Formula  System  Theory  Remark  Result
Pd substituting for one Si atom 4.2 Å beneath the Ru/Si-terminated (110) surface of CsCl-type RuSi  -  RPBE on rescaled rev-vdW-DF2 geometries  the same calculation in rev-vdW-DF2 missed its lab check on pure metals  substitution energy (Pd taken from solid Pd, Si returned to solid Si) 2.28 eV
P_Ta substitutional defect in amorphous TaC  site average  RPBE on r2SCAN geometries  not checked against measurements; a learned potential made the glass  substitution energy (against bulk P and bulk Ta) 2.95 eV
Ir in place of one Ti atom in the top plane of the Ti(0001) surface  -  RPBE on rescaled rev-vdW-DF2 geometries  the same calculation in rev-vdW-DF2 missed its lab check on pure metals; magnetic, but relaxed without spin  substitution energy (Ir taken from solid Ir, Ti returned to solid Ti) -1.74 eV; segregation energy (from the like site 4.5 Å deep, negative if this site is favored) -0.39 eV
Nb_Ta defect 0.8 Å beneath the Si-terminated (10-12) surface of TaSi2  -  r2SCAN+rVV10 on rescaled rev-vdW-DF2 geometries  the same calculation in rev-vdW-DF2 missed its lab check on pure metals  substitution energy (Nb taken from solid Nb, Ta returned to solid Ta) -0.30 eV; segregation energy (from the like site 4.2 Å deep, negative if this site is favored) -0.07 eV
substitutional Ir at a site 1.2 Å below the Cu(110) surface  -  r2SCAN+rVV10 on rescaled rev-vdW-DF2 geometries  the same calculation in rev-vdW-DF2 missed its lab check on pure metals  substitution energy (Ir taken from solid Ir, Cu returned to solid Cu) 0.24 eV; segregation energy (from the like site 3.7 Å deep, negative if this site is favored) 0.06 eV
Zr_Ta substitutional defect in amorphous Ni50Ta50  site average  r²SCAN  not checked against measurements; a learned potential made the glass; only 2 sites gave a value  substitution energy (against bulk Zr and bulk Ta) 0.22 eV
substitutional Mg at a site 2.5 Å below the Mo(111) surface  -  BEEF-vdW on rescaled rev-vdW-DF2 geometries  the same calculation in rev-vdW-DF2 missed its lab check on pure metals  substitution energy (Mg taken from solid Mg, Mo returned to solid Mo) 1.28 eV; segregation energy (from the like site 5.2 Å deep, negative if this site is favored) 0.01 eV
Zr replacing one Si atom in the outermost atomic layer of the Si-terminated (112) surface of tetragonal WSi2  -  r2SCAN+rVV10 on rescaled rev-vdW-DF2 geometries  the same calculation in rev-vdW-DF2 missed its lab check on pure metals  substitution energy (Zr taken from solid Zr, Si returned to solid Si) -0.48 eV; segregation energy (from the like site 4.4 Å deep, negative if this site is favored) -1.98 eV
Pd in place of one Si atom 2.6 Å below the Si-terminated MnP-type RhSi(011) surface  axes b < a < c  RPBE on rescaled rev-vdW-DF2 geometries  the same calculation in rev-vdW-DF2 missed its lab check on pure metals  substitution energy (Pd taken from solid Pd, Si returned to solid Si) 2.80 eV; segregation energy (from the like site 4.2 Å deep, negative if this site is favored) -0.13 eV
Hf_Cu substitutional defect in amorphous Cu50Zr50  site average  RPBE on r2SCAN geometries  not checked against measurements; a learned potential made the glass  substitution energy (against bulk Hf and bulk Cu) 1.16 eV
Pd on Cu's site in amorphous Cu50Zr50  mean over sites  r²SCAN  not checked against measurements; a learned potential made the glass  substitution energy (against bulk Pd and bulk Cu) -0.91 eV
Nb substituted for one Mo atom 2.3 Å beneath the Mo/Si-terminated tetragonal MoSi2(110) surface  -  BEEF-vdW on rescaled rev-vdW-DF2 geometries  the same calculation in rev-vdW-DF2 missed its lab check on pure metals  substitution energy (Nb taken from solid Nb, Mo returned to solid Mo) 0.21 eV; segregation energy (from the like site 4.6 Å deep, negative if this site is favored) -0.01 eV